Computed values

## the aqueous cleavage of the Si-Ge bond of Si(GeH3)(OH)2-GeH3 (a cluster model of SiGe) by NH3, 3 further explicit waters, etchant at 1 mol/L, associative path
PBE0-D3(BJ)/SMD//B3LYP-D4 results
remark: this method missed its lab check; the change with temperature is unreliable; ωB97M-V's barriers for Ge and SiGe are far above those from measured etch rates
log10 of the Eyring rate constant per bond (s⁻¹) at 80 °C and 1 M etchant: 0.6

## the aqueous cleavage of the Al-N bond of [Al(OH)3-NH2]⁻ (a cluster model of AlN in an alkali) by F⁻, 3 further explicit waters, etchant at 1 mol/L, a path on which the metal first binds the new group
DLPNO-CCSD(T)/CBS//B3LYP-D4 plus ωB97M-V/SMD solvation results
remark: this method missed its lab check; the change with temperature is unreliable; continuum solvation is poor at so high a charge; the metal has fewer neighbors than in many solids, so may react far more easily than its film; the metal may hold too few waters; ωB97M-V's barriers on metals are below measured ones
log10 of the Eyring rate constant per bond (s⁻¹) at 80 °C and 1 M etchant: 5.1

## aqueous Si–N cleavage of the Si(NH2)3-NH2 cluster model of SiN_x with water as the reactant and H2SO4 as the promoter, 3 extra explicit H2O, [preassociated etchant] = 1 M, associative mechanism
r²SCAN-D4/SMD//B3LYP-D4 results
remark: this method missed its lab check; the change with temperature is unreliable; ωB97M-V's Si-N barriers are far below those from measured etch rates
base-10 logarithm of the per-bond Eyring rate in s⁻¹ at 80 °C and a pre-associated etchant concentration of 1 mol L⁻¹: 6.2
base-10 logarithm of the per-bond Eyring rate in s⁻¹ at 160 °C and a pre-associated etchant concentration of 1 mol L⁻¹: 7.6

## aqueous-phase H2O2 oxidation of the Si(OH)3-SiH3 cluster model of Si at its Si-Si bond, 6 additional explicit water molecules, 1 M etchant, stepwise oxidation
LC-ωPBE-D3(BJ)/SMD//B3LYP-D4 results
remark: this method missed its lab check; the change with temperature is unreliable
log10 of the Eyring rate constant per bond (s⁻¹) at 80 °C and 1 M etchant: -5.9

## reaction in which HO2⁻ in water oxidizes the silicon–silicon bond of the Si model cluster Si(SiH3)2(OH)-SiH3, 6 additional explicit water molecules, 1 M etchant, stepwise oxidation
PBE0-D3(BJ)/SMD//B3LYP-D4 results
remark: this method missed its lab check; the change with temperature is unreliable
log10 of the Eyring rate constant per bond (s⁻¹) at 80 °C and 1 M etchant: 6.0

## Si-Ge bond breaking by HF2⁻(aq) in SiGe modeled as a SiHF2-GeH3 cluster, plus 3 explicit H2O, etchant conc. 1 M, proceeding associatively
LC-ωPBE-D3(BJ)/SMD//B3LYP-D4 results
remark: this method missed its lab check; the change with temperature is unreliable; ωB97M-V's barriers for Ge and SiGe are far above those from measured etch rates
log10 of the Eyring rate constant per bond (s⁻¹) at 80 °C and 1 M etchant: 2.3

## rupture of the Ga–O linkage of Ga(OH)2(H2O)-OGa(OH)2(H2O) (a molecular model of Ga2O3) in water on attack by HO2⁻ (whose O–O linkage stays intact), explicit solvation by 3 further H2O, 1 mol dm⁻³ etchant, mechanism in which the metal first coordinates the new ligand
r²SCAN-D4/SMD//B3LYP-D4 results
remark: this method missed its lab check; the change with temperature is unreliable; the metal has fewer neighbors than in many solids, so may react far more easily than its film; the metal may hold too few waters; ωB97M-V's barriers on metals are below measured ones; forms with a further bridge, which can be much lower, were left out
log10 of the Eyring rate constant per bond (s⁻¹) at 80 °C and 1 M etchant: 6.9

## aqueous WO2(OH)-OWO2OH + HCl reaction (W–O cleavage, WO3 cluster model), with 3 extra waters treated explicitly, 1 mol L⁻¹ preassembled etchant, metal first coordinates the incoming group
r²SCAN-D4/SMD//B3LYP-D4 results
remark: this method missed its lab check; the change with temperature is unreliable; rough, as its top isn't a saddle; the metal has fewer neighbors than in many solids, so may react far more easily than its film; the metal may hold too few waters; ωB97M-V's barriers on metals are below measured ones; forms with a further bridge, which can be much lower, were left out
base-10 logarithm of the per-bond Eyring rate in s⁻¹ at 80 °C and a pre-associated etchant concentration of 1 mol L⁻¹: 6.8

## rupture of the Si–N bond of Si(NHSiH3)(OSiH3)(OH)-NHSiH3 (a model cluster for silicon oxynitride) by a water molecule with the aid of H3PO4 in aqueous solution, plus 3 explicit H2O, etchant conc. 1 M, proceeding associatively
PBE0-D3(BJ)/SMD//B3LYP-D4 results
remark: this method missed its lab check; the change with temperature is unreliable; ωB97M-V's Si-N barriers are far below those from measured etch rates
log10 of the Eyring rate constant per bond (s⁻¹) at 80 °C and 1 M etchant: 3.4
log10 of the Eyring rate constant per bond (s⁻¹) at 160 °C and 1 M etchant: 3.1

## Si-O bond breaking by F⁻(aq) in SiO2 modeled as a Si(OH)3-OSi(OSiH3)3 cluster, plus 3 explicit H2O, etchant conc. 1 M, proceeding associatively
r²SCAN-D4/SMD//B3LYP-D4 results
remark: this method missed its lab check; the change with temperature is unreliable
log10 of the Eyring rate constant per bond (s⁻¹) at 80 °C and 1 M etchant: 5.6

## aqueous SiH3-SnH3 + HF reaction (Si–Sn cleavage, SiGeSn cluster model), plus 3 explicit H2O, etchant conc. 1 M, proceeding associatively
r²SCAN-D4/SMD//B3LYP-D4 results
remark: this method missed its lab check; the change with temperature is unreliable; rough, as its top isn't a saddle
log10 of the Eyring rate constant per bond (s⁻¹) at 80 °C and 1 M etchant: 0.5

## Si-Ge bond breaking by H2O in the water-solvated SiH(GeH3)2-GeH3 cluster model of SiGe, associative mechanism, in pure water, 3 extra water molecules treated explicitly
PBE0-D3(BJ)/SMD//B3LYP-D4 results
remark: this method missed its lab check; the change with temperature is unreliable; ωB97M-V's barriers for Ge and SiGe are far above those from measured etch rates
log10 k (Eyring, per bond, k in s⁻¹, 80 °C, pure water): -6.2
log10 k (Eyring, per bond, k in s⁻¹, 160 °C, pure water): -4.1

## aqueous cleavage of the Si-N bond of Si(OH)2-NH in the ring Si(OH)2NH(SiH2NH) (a cluster model of silicon nitride) by F⁻, plus 3 explicit H2O, etchant conc. 1 M, proceeding associatively
PBE0-D3(BJ)/SMD//B3LYP-D4 results
remark: this method missed its lab check; the change with temperature is unreliable; ωB97M-V's Si-N barriers are far below those from measured etch rates
log10 of the Eyring rate constant per bond (s⁻¹) at 80 °C and 1 M etchant: 5.6

## the aqueous cleavage of the Ge-H bond of GeH(GeH3)2-H (a cluster model of germanium) by HF, 2 further explicit waters, etchant at 1 mol/L, direct path with no adduct
ωB97M-V/C-PCM//B3LYP-D4 results
remark: this method missed its lab check; the change with temperature is unreliable; ωB97M-V's barriers for Ge and SiGe are far above those from measured etch rates
log10 of the Eyring rate constant per bond (s⁻¹) at 80 °C and 1 M etchant: -14.3

## Si(OH)3–CH3 + HF·H3O⁺ (aqueous Si–C cleavage, low-k OSG cluster model), 3 extra explicit H2O, [preassociated etchant] = 1 M, associative mechanism
ωB97M-V/C-PCM//B3LYP-D4 results
remark: this method missed its lab check; the change with temperature is unreliable
base-10 logarithm of the per-bond Eyring rate in s⁻¹ at 80 °C and a pre-associated etchant concentration of 1 mol L⁻¹: -12.7

## the aqueous cleavage of the Hf-N bond of Hf(OH)3-NHHf(OH)3 (a cluster model of the oxidised surface of a nitride of Hf) by acid hydrolysis with H3O⁺, 3 further explicit waters, etchant at 1 mol/L, hydrolysis
r²SCAN-D4/SMD//B3LYP-D4 results
remark: this method missed its lab check; the change with temperature is unreliable; rough, as its top isn't a saddle; the metal has fewer neighbors than in many solids, so may react far more easily than its film; the metal may hold too few waters; ωB97M-V's barriers on metals are below measured ones; forms with a further bridge, which can be much lower, were left out
log10 of the Eyring rate constant per bond (s⁻¹) at 80 °C and 1 M etchant: 5.0
log10 of the Eyring rate constant per bond (s⁻¹) at 160 °C and 1 M etchant: 6.6